## Sn(SO4)2 [C2/m], 119Sn Mössbauer spectrum
r²SCAN+rVV10 results
isomeric shift of Sn referred to CaSnO3 or SnO2: 0.01 mm/s
Sn quadrupole splitting: 1.04 mm/s
Vzz at the Sn nucleus: -11.2 ×10²¹ V/m²
(Vxx − Vyy)/Vzz at the Sn site: 0.86

## InGa2Sn [Pmmn, No. 59], 119Sn Mössbauer spectroscopy
r2SCAN results
isomeric shift of Sn referred to CaSnO3 or SnO2: 2.51 mm/s
Sn quadrupole splitting: -0.78 mm/s
Vzz at the Sn nucleus: 9.16 ×10²¹ V/m²
(Vxx − Vyy)/Vzz at the Sn site: 0.40

## Heusler Ru2TiSn, 119Sn Mössbauer spectroscopy
r2SCAN results
isomeric shift of Sn referred to CaSnO3 or SnO2: 1.21 mm/s
Sn quadrupole splitting: 0.00 mm/s

## Tl2HfSnS5 [Cmc2_1, No. 36], 119Sn Mössbauer spectroscopy
r²SCAN+rVV10 results
isomeric shift of Sn referred to CaSnO3 or SnO2: 1.40 mm/s
Sn quadrupole splitting: 1.27 mm/s
Vzz at the Sn nucleus: -15.3 ×10²¹ V/m²
(Vxx − Vyy)/Vzz at the Sn site: 0.12

## La2YSnO [P4/mmm], 119Sn Mössbauer spectrum
r2SCAN results
isomeric shift of Sn referred to CaSnO3 or SnO2: 1.75 mm/s
Sn quadrupole splitting: 0.68 mm/s
Vzz at the Sn nucleus: -8.18 ×10²¹ V/m²
(Vxx − Vyy)/Vzz at the Sn site: 0.00

## SrSnOTe [Pnma, No. 62], 119Sn Mössbauer spectroscopy
r²SCAN+rVV10 results
isomeric shift of Sn referred to CaSnO3 or SnO2: 2.93 mm/s
Sn quadrupole splitting: 2.20 mm/s
Vzz at the Sn nucleus: -26.5 ×10²¹ V/m²
(Vxx − Vyy)/Vzz at the Sn site: 0.04

## Pd2PtSn [P4/mmm], 119Sn Mössbauer spectrum
r2SCAN results
isomeric shift of Sn referred to CaSnO3 or SnO2: 1.62 mm/s
Sn quadrupole splitting: -0.04 mm/s
Vzz at the Sn nucleus: 0.53 ×10²¹ V/m²
(Vxx − Vyy)/Vzz at the Sn site: 0.00

## Sr7SnN6 [Pbcn, No. 60], 119Sn Mössbauer spectroscopy
r2SCAN results
isomeric shift of Sn referred to CaSnO3 or SnO2: 1.02 mm/s
Sn quadrupole splitting: -0.19 mm/s
Vzz at the Sn nucleus: 2.34 ×10²¹ V/m²
(Vxx − Vyy)/Vzz at the Sn site: 0.10

## ZrNb2Sn [Cmcm, No. 63], 119Sn Mössbauer spectroscopy
r2SCAN results
isomeric shift of Sn referred to CaSnO3 or SnO2: 1.68 mm/s
Sn quadrupole splitting: 0.25 mm/s
Vzz at the Sn nucleus: -2.67 ×10²¹ V/m²
(Vxx − Vyy)/Vzz at the Sn site: 0.85

## Mg2Pd3Sn [R-3m, No. 166], 119Sn Mössbauer spectroscopy
r2SCAN results
isomeric shift of Sn referred to CaSnO3 or SnO2: 1.61 mm/s
Sn quadrupole splitting: 1.58 mm/s
Vzz at the Sn nucleus: -19.1 ×10²¹ V/m²
(Vxx − Vyy)/Vzz at the Sn site: 0.00

## K3Sn(HF2)F6 [C2/c, No. 15], 119Sn Mössbauer spectroscopy
r2SCAN results
isomeric shift of Sn referred to CaSnO3 or SnO2: -0.26 mm/s
Sn quadrupole splitting: -0.18 mm/s
Vzz at the Sn nucleus: 2.09 ×10²¹ V/m²
(Vxx − Vyy)/Vzz at the Sn site: 0.54

## In12Ga7Sn [R-3], 119Sn Mössbauer spectrum
r2SCAN results
isomeric shift of Sn referred to CaSnO3 or SnO2: 2.54 mm/s
Sn quadrupole splitting: 0.28 mm/s
Vzz at the Sn nucleus: -3.33 ×10²¹ V/m²
(Vxx − Vyy)/Vzz at the Sn site: 0.00

## AuSnIrSe3 [Cmcm, No. 63], 119Sn Mössbauer spectroscopy
r2SCAN results
isomeric shift of Sn referred to CaSnO3 or SnO2: 2.27 mm/s
Sn quadrupole splitting: 1.16 mm/s
Vzz at the Sn nucleus: -13.4 ×10²¹ V/m²
(Vxx − Vyy)/Vzz at the Sn site: 0.50

## Ca5Al2Sn [I4/mcm], 119Sn Mössbauer spectrum
r2SCAN results
isomeric shift of Sn referred to CaSnO3 or SnO2: 1.89 mm/s
Sn quadrupole splitting: 0.07 mm/s
Vzz at the Sn nucleus: -0.82 ×10²¹ V/m²
(Vxx − Vyy)/Vzz at the Sn site: 0.00

## CrSnF4 [I41md], 119Sn Mössbauer spectrum
r2SCAN results
isomeric shift of Sn referred to CaSnO3 or SnO2: 4.31 mm/s
Sn quadrupole splitting: 0.59 mm/s
Vzz at the Sn nucleus: 6.21 ×10²¹ V/m²
(Vxx − Vyy)/Vzz at the Sn site: 1

## Mg2Ni3Sn [R-3m, No. 166], 119Sn Mössbauer spectroscopy
r2SCAN results
isomeric shift of Sn referred to CaSnO3 or SnO2: 1.57 mm/s
Sn quadrupole splitting: 1.37 mm/s
Vzz at the Sn nucleus: -16.5 ×10²¹ V/m²
(Vxx − Vyy)/Vzz at the Sn site: 0.00

## Y3Pd12Sn [P4/mmm, No. 123], 119Sn Mössbauer spectroscopy
r2SCAN results
isomeric shift of Sn referred to CaSnO3 or SnO2: 1.75 mm/s
Sn quadrupole splitting: 0.20 mm/s
Vzz at the Sn nucleus: -2.35 ×10²¹ V/m²
(Vxx − Vyy)/Vzz at the Sn site: 0.00

## Y6RhSn2 [P-62m, No. 189], 119Sn Mössbauer spectroscopy
r2SCAN results
isomeric shift of Sn referred to CaSnO3 or SnO2: 1.79 mm/s
Sn quadrupole splitting: -0.58 mm/s
Vzz at the Sn nucleus: 6.98 ×10²¹ V/m²
(Vxx − Vyy)/Vzz at the Sn site: 0.00

## SrSnB12 [Fm-3m], 119Sn Mössbauer spectrum
r2SCAN results
isomeric shift of Sn referred to CaSnO3 or SnO2: 4.35 mm/s
Sn quadrupole splitting: 0.00 mm/s

## Sr2Sn [Pnma, No. 62], 119Sn Mössbauer spectroscopy
r2SCAN results
isomeric shift of Sn referred to CaSnO3 or SnO2: 1.85 mm/s
Sn quadrupole splitting: -0.16 mm/s
Vzz at the Sn nucleus: 1.88 ×10²¹ V/m²
(Vxx − Vyy)/Vzz at the Sn site: 0.41

## Cu2InSn [Amm2, No. 38], 119Sn Mössbauer spectroscopy
r2SCAN results
isomeric shift of Sn referred to CaSnO3 or SnO2: 2.21 mm/s
Sn quadrupole splitting: -0.46 mm/s
Vzz at the Sn nucleus: 5.21 ×10²¹ V/m²
(Vxx − Vyy)/Vzz at the Sn site: 0.67

## ordered Sn0.5Ge0.5O2 [Cmmm, No. 65], 119Sn Mössbauer spectroscopy
r2SCAN results
isomeric shift of Sn referred to CaSnO3 or SnO2: 0.03 mm/s
Sn quadrupole splitting: 0.25 mm/s
Vzz at the Sn nucleus: -2.91 ×10²¹ V/m²
(Vxx − Vyy)/Vzz at the Sn site: 0.51

## Lu2Au2Sn [P4_2/mnm, No. 136], 119Sn Mössbauer spectroscopy
r2SCAN results
isomeric shift of Sn referred to CaSnO3 or SnO2: 1.93 mm/s
Sn quadrupole splitting: -0.34 mm/s
Vzz at the Sn nucleus: 4.11 ×10²¹ V/m²
(Vxx − Vyy)/Vzz at the Sn site: 0.00

## Ag2SnTe3 [Fdd2, No. 43], 119Sn Mössbauer spectroscopy
r²SCAN+rVV10 results
isomeric shift of Sn referred to CaSnO3 or SnO2: 2.04 mm/s
Sn quadrupole splitting: 0.84 mm/s
Vzz at the Sn nucleus: -9.44 ×10²¹ V/m²
(Vxx − Vyy)/Vzz at the Sn site: 0.70

## NaTlSnBr6 [P-31c, No. 163], 119Sn Mössbauer spectroscopy
r²SCAN+rVV10 results
isomeric shift of Sn referred to CaSnO3 or SnO2: 1.08 mm/s
Sn quadrupole splitting: 0.02 mm/s
Vzz at the Sn nucleus: -0.20 ×10²¹ V/m²
(Vxx − Vyy)/Vzz at the Sn site: 0.00

## L12 Pt3Sn [Pm-3m], 119Sn Mössbauer spectrum
r2SCAN results
isomeric shift of Sn referred to CaSnO3 or SnO2: 1.40 mm/s
Sn quadrupole splitting: 0.00 mm/s

## Ag2AuSnS4 [I-42m, No. 121], 119Sn Mössbauer spectroscopy
r2SCAN results
isomeric shift of Sn referred to CaSnO3 or SnO2: 1.56 mm/s
Sn quadrupole splitting: -0.03 mm/s
Vzz at the Sn nucleus: 0.41 ×10²¹ V/m²
(Vxx − Vyy)/Vzz at the Sn site: 0.00

## La5Sn2Ge2 [Cmce, No. 64], 119Sn Mössbauer spectroscopy
r2SCAN results
isomeric shift of Sn referred to CaSnO3 or SnO2: 1.96 mm/s
Sn quadrupole splitting: -0.83 mm/s
Vzz at the Sn nucleus: 9.84 ×10²¹ V/m²
(Vxx − Vyy)/Vzz at the Sn site: 0.36

## Y3RhPt2InSn2 [Amm2, No. 38], 119Sn Mössbauer spectroscopy
r2SCAN results
isomeric shift of Sn referred to CaSnO3 or SnO2: 1.68 mm/s
Sn quadrupole splitting: 0.24 mm/s
Vzz at the Sn nucleus: -2.83 ×10²¹ V/m²
(Vxx − Vyy)/Vzz at the Sn site: 0.17

## Ti2Pd2Sn [Cmcm, No. 63], 119Sn Mössbauer spectroscopy
r2SCAN results
isomeric shift of Sn referred to CaSnO3 or SnO2: 1.58 mm/s
Sn quadrupole splitting: 0.75 mm/s
Vzz at the Sn nucleus: -8.37 ×10²¹ V/m²
(Vxx − Vyy)/Vzz at the Sn site: 0.69

## NaSn2Sb2 [R-3m, No. 166], 119Sn Mössbauer spectroscopy
r²SCAN+rVV10 results
isomeric shift of Sn referred to CaSnO3 or SnO2: 2.41 mm/s
Sn quadrupole splitting: 0.09 mm/s
Vzz at the Sn nucleus: -1.09 ×10²¹ V/m²
(Vxx − Vyy)/Vzz at the Sn site: 0.00

## Tl2SnTe3 [Pnma, No. 62], 119Sn Mössbauer spectroscopy
r²SCAN+rVV10 results
isomeric shift of Sn referred to CaSnO3 or SnO2: 1.95 mm/s
Sn quadrupole splitting: -0.50 mm/s
Vzz at the Sn nucleus: 6.04 ×10²¹ V/m²
(Vxx − Vyy)/Vzz at the Sn site: 0.22